Relaxed structures from a DFT study of Mg at the Σ11 (332)[1-10] symmetric tilt grain boundary in fcc Cu

They can include metastable forms and reference structures, such as a clean host or a free molecule. Learned potentials proposed many of the starting structures, and made any amorphous part.

A slab (247 Cu and 1 Mg atoms), relaxed in r2SCAN with the first 40 atoms held:
248
Lattice="10.1135 0 0 5.0567 11.8591 0 0 0 36.2" pbc="T T F"
Cu 3.795 3.041 16.538
Cu 6.323 3.041 16.538
Cu 8.852 3.041 16.538
Cu 11.379 3.041 16.538
Cu 2.531 0.816 16.65
Cu 5.059 0.816 16.65
Cu 7.587 0.816 16.65
Cu 10.115 0.816 16.65
Cu 6.323 10.397 17.02
Cu 8.852 10.397 17.02
Cu 11.379 10.397 17.02
Cu 13.908 10.397 17.02
Cu 3.795 6.149 17.54
Cu 6.323 6.149 17.54
Cu 8.852 6.149 17.54
Cu 11.379 6.149 17.54
Cu 5.059 8.313 17.496
Cu 7.587 8.313 17.496
Cu 10.115 8.313 17.496
Cu 12.644 8.313 17.496
Cu 1.266 0.22 18.663
Cu 3.795 0.22 18.663
Cu 6.323 0.22 18.663
Cu 8.852 0.22 18.663
Cu 2.531 2.384 18.707
Cu 5.059 2.384 18.707
Cu 7.587 2.384 18.707
Cu 10.115 2.384 18.707
Cu 3.795 4.467 19.183
Cu 6.323 4.467 19.183
Cu 8.852 4.467 19.183
Cu 11.379 4.467 19.183
Cu 5.059 6.745 19.553
Cu 7.587 6.745 19.553
Cu 10.115 6.745 19.553
Cu 12.644 6.745 19.553
Cu 6.323 8.971 19.665
Cu 8.852 8.971 19.665
Cu 11.379 8.971 19.665
Cu 13.908 8.971 19.665
Cu 6.32 11.564 6.495
Cu 8.848 11.563 6.495
Cu 11.377 11.563 6.495
Cu 13.905 11.563 6.495
Cu 5.056 9.448 6.797
Cu 7.584 9.448 6.797
Cu 10.112 9.448 6.797
Cu 12.641 9.448 6.797
Cu 3.792 7.311 7.147
Cu 6.32 7.311 7.147
Cu 8.848 7.311 7.147
Cu 11.377 7.311 7.147
Cu 2.527 5.165 7.5
Cu 5.056 5.165 7.5
Cu 7.584 5.165 7.5
Cu 10.112 5.165 7.499
Cu 3.792 3.021 7.851
Cu 6.321 3.021 7.851
Cu 8.849 3.021 7.85
Cu 11.377 3.021 7.85
Cu 2.528 0.906 8.239
Cu 5.056 0.906 8.239
Cu 7.585 0.906 8.239
Cu 10.113 0.906 8.239
Cu 6.321 10.575 8.701
Cu 8.85 10.575 8.701
Cu 11.378 10.575 8.701
Cu 13.906 10.575 8.701
Cu 5.058 8.391 9.039
Cu 7.586 8.391 9.039
Cu 10.114 8.391 9.039
Cu 12.643 8.391 9.039
Cu 3.793 6.219 9.393
Cu 6.321 6.219 9.393
Cu 8.85 6.219 9.393
Cu 11.378 6.219 9.393
Cu 2.53 4.052 9.755
Cu 5.058 4.052 9.755
Cu 7.587 4.052 9.755
Cu 10.115 4.052 9.755
Cu 1.266 1.911 10.168
Cu 3.795 1.911 10.168
Cu 6.323 1.911 10.168
Cu 8.851 1.911 10.168
Cu 5.06 11.649 10.591
Cu 7.588 11.65 10.591
Cu 10.117 11.649 10.591
Cu 12.645 11.649 10.591
Cu 6.324 9.474 10.937
Cu 8.853 9.474 10.936
Cu 11.381 9.474 10.936
Cu 13.909 9.474 10.937
Cu 5.06 7.298 11.288
Cu 7.588 7.298 11.287
Cu 10.117 7.298 11.287
Cu 12.645 7.298 11.287
Cu 3.796 5.125 11.655
Cu 6.324 5.125 11.655
Cu 8.853 5.125 11.655
Cu 11.381 5.125 11.655
Cu 2.53 2.976 12.063
Cu 5.059 2.976 12.063
Cu 7.587 2.976 12.063
Cu 10.115 2.976 12.063
Cu 1.265 0.861 12.524
Cu 3.793 0.861 12.524
Cu 6.321 0.861 12.523
Cu 8.85 0.861 12.523
Cu 5.057 10.546 12.851
Cu 7.585 10.546 12.851
Cu 10.114 10.546 12.851
Cu 12.642 10.546 12.851
Cu 3.792 8.378 13.188
Cu 6.32 8.378 13.188
Cu 8.848 8.378 13.188
Cu 11.377 8.378 13.188
Cu 5.056 6.207 13.546
Cu 7.585 6.207 13.546
Cu 10.113 6.207 13.546
Cu 12.641 6.207 13.546
Cu 3.793 4.03 13.946
Cu 6.322 4.03 13.946
Cu 8.85 4.03 13.946
Cu 11.378 4.03 13.946
Cu 2.53 1.956 14.468
Cu 5.058 1.956 14.467
Cu 7.586 1.956 14.468
Cu 10.115 1.956 14.467
Cu 6.323 11.606 14.767
Cu 8.851 11.605 14.767
Cu 11.379 11.605 14.767
Cu 13.908 11.606 14.767
Cu 5.058 9.427 15.109
Cu 7.587 9.427 15.11
Cu 10.115 9.427 15.109
Cu 12.643 9.427 15.11
Cu 3.795 7.3 15.439
Cu 6.324 7.3 15.439
Cu 8.852 7.301 15.44
Cu 11.38 7.3 15.44
Cu 2.531 5.069 15.776
Cu 5.059 5.069 15.776
Cu 7.588 5.069 15.776
Cu 10.116 5.069 15.776
Cu 5.059 11.001 20.428
Cu 7.587 10.999 20.426
Cu 10.115 10.999 20.426
Cu 12.644 10.999 20.426
Cu 1.266 1.372 20.765
Cu 3.794 1.371 20.763
Cu 6.323 1.371 20.763
Cu 8.851 1.371 20.765
Cu 2.529 3.497 21.095
Cu 5.058 3.496 21.092
Cu 7.587 3.497 21.095
Cu 10.114 3.498 21.098
Cu 3.793 5.674 21.435
Cu 6.323 5.674 21.435
Cu 8.851 5.674 21.438
Cu 11.378 5.674 21.438
Cu 5.057 7.885 21.733
Cu 7.586 7.885 21.734
Cu 10.114 7.885 21.735
Cu 12.641 7.885 21.734
Cu 6.321 9.961 22.254
Cu 8.849 9.96 22.255
Cu 11.377 9.96 22.255
Cu 13.906 9.961 22.254
Cu 2.527 0.278 22.657
Cu 5.055 0.277 22.657
Cu 7.583 0.278 22.657
Cu 10.112 0.28 22.661
Cu 1.261 2.448 23.021
Cu 3.79 2.446 23.014
Cu 6.318 2.446 23.015
Cu 8.847 2.448 23.021
Cu 5.055 4.614 23.348
Cu 2.525 4.613 23.355
Cu 7.585 4.613 23.355
Cu 10.112 4.614 23.362
Cu 3.79 6.789 23.674
Cu 6.321 6.789 23.674
Cu 8.849 6.788 23.68
Cu 11.375 6.788 23.68
Cu 5.056 8.906 24.132
Cu 7.585 8.906 24.134
Cu 10.113 8.907 24.134
Cu 12.641 8.906 24.134
Cu 6.322 11.056 24.546
Cu 8.85 11.055 24.548
Cu 11.379 11.055 24.548
Cu 13.907 11.056 24.546
Cu 2.53 1.368 24.918
Cu 5.058 1.366 24.917
Cu 7.586 1.368 24.917
Cu 10.114 1.372 24.928
Cu 3.794 3.54 25.264
Cu 6.321 3.539 25.264
Cu 8.853 3.54 25.283
Cu 11.376 3.541 25.282
Cu 2.528 5.715 25.609
Cu 5.058 5.718 25.601
Cu 7.588 5.715 25.61
Cu 10.114 5.714 25.623
Cu 3.794 7.84 26.022
Cu 6.319 7.84 26.022
Cu 8.849 7.84 26.025
Cu 11.377 7.84 26.025
Cu 5.056 9.979 26.444
Cu 7.585 9.977 26.445
Cu 10.113 9.979 26.446
Cu 12.64 9.977 26.444
Cu 1.261 0.286 26.806
Cu 3.789 0.288 26.812
Cu 6.32 0.288 26.812
Cu 8.848 0.286 26.806
Cu 2.523 2.462 27.169
Cu 5.055 2.461 27.167
Cu 7.587 2.462 27.169
Cu 10.112 2.475 27.218
Cu 3.793 4.646 27.492
Cu 6.316 4.646 27.492
Cu 8.852 4.639 27.53
Cu 11.371 4.64 27.53
Cu 5.054 6.834 27.949
Cu 7.575 6.832 27.939
Cu 12.646 6.832 27.938
Cu 10.11 6.826 27.95
Cu 6.318 8.941 28.347
Cu 8.848 8.933 28.349
Cu 11.373 8.933 28.35
Cu 13.903 8.941 28.348
Cu 5.053 11.083 28.7
Cu 7.591 11.071 28.699
Cu 10.11 11.082 28.702
Cu 12.629 11.071 28.699
Cu 1.289 1.342 29.047
Cu 8.817 1.342 29.047
Cu 3.795 1.373 29.059
Cu 6.311 1.373 29.059
Cu 2.565 3.528 29.401
Cu 5.053 3.522 29.407
Cu 7.542 3.528 29.4
Cu 3.795 5.646 29.701
Cu 6.311 5.645 29.701
Cu 8.824 5.702 29.715
Cu 11.396 5.702 29.715
Mg 10.11 3.437 29.976

A slab (248 Cu and 1 Mg atoms), relaxed in r2SCAN with the first 40 atoms held:
249
Lattice="10.1135 0 0 5.0567 11.8591 0 0 0 36.2" pbc="T T F"
Cu 3.795 3.041 16.538
Cu 6.323 3.041 16.538
Cu 8.852 3.041 16.538
Cu 11.379 3.041 16.538
Cu 2.531 0.816 16.65
Cu 5.059 0.816 16.65
Cu 7.587 0.816 16.65
Cu 10.115 0.816 16.65
Cu 6.323 10.397 17.02
Cu 8.852 10.397 17.02
Cu 11.379 10.397 17.02
Cu 13.908 10.397 17.02
Cu 3.795 6.149 17.54
Cu 6.323 6.149 17.54
Cu 8.852 6.149 17.54
Cu 11.379 6.149 17.54
Cu 5.059 8.313 17.496
Cu 7.587 8.313 17.496
Cu 10.115 8.313 17.496
Cu 12.644 8.313 17.496
Cu 1.266 0.22 18.663
Cu 3.795 0.22 18.663
Cu 6.323 0.22 18.663
Cu 8.852 0.22 18.663
Cu 2.531 2.384 18.707
Cu 5.059 2.384 18.707
Cu 7.587 2.384 18.707
Cu 10.115 2.384 18.707
Cu 3.795 4.467 19.183
Cu 6.323 4.467 19.183
Cu 8.852 4.467 19.183
Cu 11.379 4.467 19.183
Cu 5.059 6.745 19.553
Cu 7.587 6.745 19.553
Cu 10.115 6.745 19.553
Cu 12.644 6.745 19.553
Cu 6.323 8.971 19.665
Cu 8.852 8.971 19.665
Cu 11.379 8.971 19.665
Cu 13.908 8.971 19.665
Mg 10.115 2.01 5.89
Cu 6.307 11.544 6.451
Cu 13.922 11.544 6.451
Cu 8.843 11.553 6.474
Cu 11.385 11.553 6.473
Cu 5.058 9.428 6.79
Cu 7.587 9.439 6.79
Cu 10.114 9.443 6.782
Cu 12.642 9.439 6.79
Cu 3.791 7.306 7.142
Cu 6.325 7.305 7.141
Cu 8.855 7.302 7.138
Cu 11.374 7.302 7.139
Cu 10.115 5.138 7.458
Cu 2.534 5.166 7.491
Cu 5.058 5.166 7.497
Cu 7.581 5.166 7.491
Cu 3.796 3.025 7.854
Cu 6.321 3.025 7.854
Cu 8.837 3.053 7.896
Cu 11.393 3.053 7.896
Cu 2.526 0.904 8.212
Cu 5.058 0.9 8.222
Cu 7.59 0.904 8.212
Cu 10.115 0.883 8.263
Cu 6.326 10.561 8.694
Cu 8.85 10.574 8.686
Cu 11.381 10.574 8.685
Cu 13.906 10.561 8.693
Cu 5.06 8.388 9.034
Cu 7.59 8.385 9.032
Cu 10.116 8.388 9.028
Cu 12.642 8.385 9.033
Cu 3.794 6.219 9.392
Cu 6.323 6.22 9.392
Cu 8.856 6.21 9.383
Cu 11.375 6.21 9.383
Cu 2.54 4.062 9.776
Cu 5.06 4.056 9.758
Cu 7.58 4.062 9.777
Cu 10.116 4.065 9.794
Cu 1.268 1.913 10.173
Cu 3.794 1.909 10.155
Cu 6.326 1.909 10.155
Cu 8.852 1.913 10.174
Cu 5.061 11.641 10.585
Cu 7.59 11.646 10.581
Cu 10.118 11.647 10.58
Cu 12.646 11.646 10.581
Cu 6.327 9.469 10.937
Cu 8.854 9.474 10.926
Cu 11.382 9.474 10.926
Cu 13.91 9.469 10.936
Cu 5.061 7.3 11.285
Cu 7.592 7.297 11.283
Cu 10.118 7.298 11.281
Cu 12.644 7.297 11.284
Cu 3.8 5.131 11.663
Cu 6.322 5.13 11.662
Cu 8.85 5.132 11.667
Cu 11.385 5.132 11.668
Cu 2.532 2.975 12.067
Cu 5.059 2.975 12.058
Cu 7.586 2.975 12.067
Cu 10.116 2.974 12.078
Cu 1.265 0.858 12.517
Cu 3.794 0.86 12.514
Cu 6.322 0.859 12.514
Cu 8.851 0.857 12.518
Cu 5.058 10.544 12.848
Cu 7.588 10.545 12.847
Cu 10.114 10.545 12.845
Cu 12.641 10.544 12.847
Cu 3.792 8.377 13.188
Cu 6.322 8.377 13.189
Cu 8.849 8.381 13.184
Cu 11.377 8.38 13.183
Cu 5.057 6.212 13.55
Cu 10.114 6.211 13.549
Cu 12.644 6.21 13.55
Cu 7.585 6.211 13.551
Cu 3.795 4.03 13.946
Cu 6.322 4.03 13.947
Cu 8.85 4.031 13.951
Cu 11.38 4.03 13.951
Cu 2.531 1.954 14.465
Cu 5.059 1.955 14.464
Cu 7.587 1.954 14.464
Cu 10.116 1.954 14.468
Cu 6.324 11.605 14.763
Cu 8.852 11.606 14.763
Cu 11.38 11.606 14.763
Cu 13.909 11.605 14.763
Cu 5.06 9.428 15.109
Cu 7.589 9.428 15.11
Cu 10.116 9.429 15.108
Cu 12.644 9.428 15.11
Cu 3.797 7.302 15.442
Cu 6.325 7.303 15.442
Cu 8.853 7.303 15.439
Cu 11.382 7.303 15.44
Cu 2.532 5.069 15.777
Cu 5.059 5.069 15.775
Cu 7.587 5.069 15.778
Cu 10.116 5.07 15.778
Cu 5.059 10.999 20.427
Cu 7.588 10.999 20.427
Cu 10.116 10.999 20.428
Cu 12.644 10.999 20.427
Cu 1.267 1.371 20.764
Cu 3.795 1.371 20.764
Cu 6.324 1.371 20.764
Cu 8.852 1.371 20.764
Cu 2.53 3.498 21.094
Cu 5.059 3.498 21.094
Cu 7.587 3.498 21.094
Cu 10.115 3.498 21.094
Cu 3.795 5.676 21.436
Cu 6.323 5.676 21.436
Cu 8.851 5.676 21.437
Cu 11.379 5.676 21.437
Cu 5.058 7.886 21.735
Cu 7.587 7.886 21.735
Cu 10.115 7.885 21.736
Cu 12.643 7.886 21.735
Cu 6.322 9.959 22.257
Cu 8.85 9.959 22.258
Cu 11.379 9.959 22.257
Cu 13.907 9.959 22.257
Cu 2.528 0.278 22.657
Cu 5.056 0.278 22.658
Cu 7.585 0.278 22.657
Cu 10.113 0.278 22.657
Cu 1.263 2.449 23.016
Cu 3.792 2.449 23.016
Cu 6.32 2.449 23.016
Cu 8.849 2.449 23.016
Cu 2.529 4.617 23.352
Cu 5.057 4.617 23.352
Cu 7.585 4.617 23.352
Cu 10.114 4.617 23.353
Cu 3.794 6.791 23.679
Cu 6.322 6.791 23.679
Cu 8.851 6.791 23.68
Cu 11.379 6.791 23.68
Cu 5.059 8.905 24.14
Cu 7.588 8.905 24.14
Cu 10.116 8.905 24.14
Cu 12.644 8.905 24.14
Cu 6.325 11.055 24.548
Cu 8.854 11.055 24.549
Cu 11.382 11.055 24.548
Cu 13.91 11.055 24.548
Cu 2.533 1.368 24.916
Cu 5.061 1.368 24.916
Cu 7.589 1.368 24.916
Cu 10.118 1.368 24.916
Cu 3.797 3.545 25.267
Cu 6.325 3.544 25.267
Cu 8.853 3.544 25.268
Cu 11.382 3.544 25.268
Cu 2.533 5.72 25.612
Cu 5.061 5.72 25.612
Cu 7.589 5.72 25.612
Cu 10.118 5.72 25.612
Cu 3.796 7.841 26.035
Cu 6.324 7.841 26.035
Cu 8.852 7.841 26.036
Cu 11.381 7.841 26.036
Cu 5.059 9.982 26.448
Cu 7.588 9.982 26.448
Cu 10.116 9.982 26.448
Cu 12.644 9.982 26.448
Cu 1.266 0.289 26.811
Cu 3.794 0.289 26.81
Cu 6.322 0.289 26.81
Cu 8.851 0.289 26.81
Cu 2.531 2.461 27.165
Cu 5.059 2.461 27.165
Cu 7.587 2.461 27.165
Cu 10.116 2.461 27.165
Cu 3.794 4.645 27.502
Cu 6.322 4.645 27.502
Cu 8.851 4.645 27.503
Cu 11.379 4.645 27.503
Cu 5.057 6.835 27.964
Cu 7.586 6.836 27.965
Cu 10.114 6.836 27.965
Cu 12.642 6.835 27.964
Cu 6.322 8.95 28.353
Cu 8.85 8.95 28.353
Cu 11.379 8.95 28.353
Cu 13.907 8.95 28.352
Cu 5.057 11.094 28.704
Cu 7.585 11.094 28.705
Cu 10.114 11.095 28.704
Cu 12.642 11.095 28.704
Cu 1.265 1.381 29.056
Cu 3.793 1.381 29.056
Cu 6.321 1.381 29.056
Cu 8.85 1.382 29.056
Cu 2.529 3.519 29.407
Cu 5.057 3.519 29.406
Cu 7.585 3.519 29.407
Cu 10.114 3.519 29.407
Cu 3.792 5.634 29.708
Cu 6.321 5.634 29.708
Cu 8.849 5.634 29.708
Cu 11.378 5.634 29.709
